DFT results

Formula	Space group	Method	Result
LiZnPO4	R3	r2SCAN+rVV10	density 3.45 g/cm³; energy above the lowest-energy combination of other phases -20 meV per atom; cohesive energy Ec 4.97 eV atom⁻¹
WNbRbO₆	#74	r2SCAN	density 5.46 g/cm³; cohesive energy Ec 6.18 eV atom⁻¹
CdPd₂Ra₂	#71	r2SCAN	density 8.58 g/cm³; energy above the lowest-energy combination of other phases 33 meV per atom; cohesive energy Ec 2.88 eV atom⁻¹; D(EF) 0.66 per eV per atom
Sb16O23	P-421m	r2SCAN	density 5.34 g/cm³; energy above the lowest-energy combination of other phases 20 meV per atom; cohesive energy Ec 4.08 eV atom⁻¹